DFT results

Formula  System  Functional  Remark  Energy separation from the monolayer MoS$_2$ VBM up to the (+2/+1) transition level [eV]  Energy separation from the monolayer MoS$_2$ VBM up to the (+1/0) transition level [eV]
Cl on S's site with added H near the interface of amorphous HfO2 on monolayer MoS2  d = 1.3 Å from interface 1 into ML MoS$_2$  HSE06+D3(BJ)  one site in one model; this method missed its lab check  1.55  1.92